First-principles data

Compound, Space group, System, Functional, Result
BiSnBS₄, "P2₁, no. 4", Bi on the Sn site, HSE06, transition level above valence band (+1/-1) 1.54 eV; transition level below conduction band (+1/-1) 0.51 eV
BiWO₂, "R-3m, no. 166", "neutral missing W atom, in the tungsten-rich limit", r2SCAN+U, unrelaxed formation energy 3.87 eV; change of net moment 2.9 μB
(010)-oriented In₂V₂O₇ surface, "Cm, no. 8", "In termination above 2 O, from the bulk band edges", r2SCAN+U, ionization potential 5.3 eV
bixbyite In₂O₃, "Ia-3, no. 206", Hf atom occupying an In lattice site adjacent to a Mg atom occupying an In lattice site, HSE06, binding energy (positive if they attract) (Hf_In(+1) + Mg_In(0) → Hf_In–Mg_In(+1)) 0.12 eV; binding energy (positive if they attract) (Hf_In(+1) + Mg_In(-1) → Hf_In–Mg_In(0)) 0.48 eV